DFT results

Q: What does r2SCAN give for PbSn3O8 [P2/m] (partner: Au(111))?
A: The W_adh with Au(111) (DFT, r²SCAN) is 0.67 J m-2.